Computed values

Calculations on pentatitanium trisilicide (Ti5Si3) (space group P6_3/mcm) (Mn5Si3-type structure, in tension along [10-10], other stresses relaxed) with r²SCAN yield a Ti-Si bond length (most elongated bond of this type) under a tensile strain of 12.5% of 2.873 Å, a Ti-Si bond length (most elongated bond of this type) under a tensile strain of 15% of 2.952 Å and a Ti-Si bond length (most elongated bond of this type) under a tensile strain of 17.5% of 3.035 Å.